Computed values

| Compound | Symmetry | Method | Result | experiment |
|---|---|---|---|---|
| ZnGaPS | No. 31 | DFT-HSE06 | calculated direct gap Eg^dir 2.76 eV; bandgap calculated with spin–orbit coupling (SOC) 2.75 eV; calculated density 4.06 g/cm³; energy above the convex hull of competing phases 30 meV/atom | - |
| MgWN2 | No. 187 | DFT-HSE06 | calculated direct gap Eg^dir 2.55 eV; bandgap calculated with spin–orbit coupling (SOC) 1.03 eV | - |
| Ba2GaSbO6 | No. 225 | DFT-HSE06 | calculated direct gap Eg^dir 2.26 eV; bandgap calculated with spin–orbit coupling (SOC) 2.26 eV; calculated density 7.18 g/cm³; energy above the convex hull of competing phases 26 meV/atom | - |
| Be6CdH12 | No. 148 | DFT-HSE06 | calculated direct gap Eg^dir 3.43 eV | - |
| spinel CdSc2Se4 | - | r2SCAN+rVV10 | calculated direct gap Eg^dir 0.86 eV | - |
| V7S8 | No. 152 | DFT-HSE06 | calculated direct gap Eg^dir 1.00 eV | - |
| NaAgF4 | Cmc21 | HSE06+D3 | calculated direct gap Eg^dir 3.94 eV; bandgap calculated with spin–orbit coupling (SOC) 3.91 eV; calculated density 4.11 g/cm³; energy above the convex hull of competing phases 57 meV/atom | NaAgF4 (KBrF4 type, I4/mcm): density 4.23 g/cm³ (powder, X-ray density) |
| Rb2ScInO4 | No. 164 | DFT-HSE06 | calculated direct gap Eg^dir 4.23 eV; bandgap calculated with spin–orbit coupling (SOC) 4.22 eV; calculated density 5.45 g/cm³; energy above the convex hull of competing phases 11 meV/atom | - |